Calculated properties

PET-OMat-S (machine-learned potential) gives the (001) facet of CrB-type NiB (7.4 Å film) an E_surf of 2.42 J m-2. MACE-MPA-0 (machine-learned potential) predicts that the (11-20) facet of trigonal InAlCO (space group P3m1, #156) (5.1 Å film) has an E_surf of 0.99 J m-2. BLYP gives the (11-20) surface of Pb4SnS2Te3 (space group R-3m) (4.4 Å film) (remark: doubtful: it includes the strain energy of another functional's geometry) an E_surf of 0.06 J m-2. CHGNet 0.3.0 (machine-learned potential) gives the (111) facet of cubic Rb2OsBr6 (space group Fm-3m, #225) (11.9 Å film) an E_surf of 0.03 J m-2. LDA gives the (11-20) facet of hexagonal ZnTe (space group P63mc, #186) (8.7 Å film) (remark: doubtful: it includes the strain energy of another functional's geometry) an E_surf of 0.38 J m-2. Experiment gives ZnTe (F-43m) a surface energy of 0.56 J/m² ((110) face, fracture energy, fracture experiments). PBEsol gives the (11-20) facet of trigonal Cd2PI (space group P3m1, #156) (6.5 Å film) an E_surf of 0.28 J m-2. PET-MAD-S 1.6 (machine-learned potential) predicts that the (010) surface of HfZrO4 (space group P21/m) (3.6 Å film) has an E_surf of 1.10 J m-2. r²SCAN gives the (010) facet of orthorhombic In2GaAs2Sb (space group Imm2, #44) (19.3 Å film) an E_surf of 0.59 J m-2. SevenNet-l3i5 (machine-learned potential) predicts that the (11-20) surface of CuPt-ordered Ga2AsSb (space group R3m) (4.2 Å film) has an E_surf of 0.40 J m-2. SevenNet-l3i5 (machine-learned potential) predicts that the (110) facet of orthorhombic Ga2Al2PN3 (space group Fmm2, #42) (11.9 Å film) has an E_surf of 1.32 J m-2. MACE-MPA-0 (machine-learned potential) gives the (11-20) facet of trigonal RbLi2H3 (space group P-3m1, #164) (6.7 Å film) (remark: doubtful: the cells may differ in a second way, such as a distortion that only some of them made, so their differences needn't come from the stated change) an E_surf of -0.07 J m-2. PBE predicts that the (100) facet of monoclinic CoPt2Ni3 (space group C2/m, #12) (6.4 Å film) has an E_surf of 1.35 J m-2. PBE predicts that the (110) surface of CsCl-type SiRu (space group Pm-3m) (6.2 Å film) (remark: doubtful: it includes the strain energy of another functional's geometry) has an E_surf of 1.62 J m-2. PET-OMat-S (machine-learned potential) gives the (001) facet of galena (PbS) (15.0 Å film) an E_surf of 0.20 J m-2. rigid-ion Morse (force field) predicts that the (100) facet of monoclinic Mg2Ge3O8 (space group C2/m, #12) (4.9 Å film) has an E_surf of 0.95 J m-2. r²SCAN predicts that the (100) surface of TiNbO4 (space group I-4m2) (7.8 Å film) has an E_surf of 0.80 J m-2.